compound; space group; case; method; result
vanadium chloride VCl3; P-31m, No. 162; two-dimensional crystal, 2L; GGA-PBEsol; work function 5.75 eV
titanium antimonide Ti3Sb; I4/mcm, No. 140; (101) slab, slab thickness = 7.0 Å; GGA-PBEsol; surface energy γ 1.70 J m-2
hafnium titanium nitride Hf4Ti3N7; R3m, No. 160; O-on-N substitution (site 7 of 7), 4.76% O-doped; HSE; DOS near EF (about ±0.4 eV) 0.288 states/eV per atom
(11-20)-oriented intermetallic Mg2PdAl surface; P63/mmc, No. 194; slab thickness = 10.9 Å; GGA-PBEsol; theoretical band-gap energy 0.00 eV